| Formula | System | Method | Remark | Result |
|---|---|---|---|---|
| O interstitial near the amorphous HfO2/amorphous InGaZn4O7 interface | 1.9 Å into the amorphous HfO2 from interface 1, bonded to 2 Hf + 1 O at charge +2, bonded to 4 Hf at charge -2 | HISS | one site in one model; a metastable level in HSE06; the same calculation in HSE06 missed its lab check | ε(-1/-2) − E_VBM, a-InGaZn4O7 1.92 eV |
| defect complex V_O + 2 H near the heterointerface of an amorphous Al2O3 film on amorphous InGaZn4O7 | 2.2 Å into the amorphous InGaZn4O7 from interface 1 | DFT-r2SCAN | one site in one model; the glass itself may hold the carrier; the passivant doesn't stay bonded at the defect; includes a wider rearrangement of the stack; the same calculation in HSE06 missed its lab check | ε(+4/+2) − E_VBM, a-InGaZn4O7 0.77 eV |